According to PBE0-D3(BJ), gaseous PH2(NHMe) has a minimum P-H distance from the central atom to a ligand of 1.422 angstrom, a max. P-H bond length (central atom to ligand) of 1.434 angstrom, a P-N internuclear separation (center-ligand) of 1.695 angstrom, an intrinsic atomic orbital partial charge on the central phosphorus of 0.35 e and a Bader charge of the central P atom of 1.75 e.
At the PBE0-D3(BJ) level, gaseous PH2(NEt2) shows a minimum P-H distance from the central atom to a ligand of 1.419 angstrom, a max. P-H bond length (central atom to ligand) of 1.435 angstrom, a P-N internuclear separation (center-ligand) of 1.700 angstrom, an intrinsic atomic orbital partial charge on the central phosphorus of 0.34 e and a Bader charge of the central P atom of 1.74 e.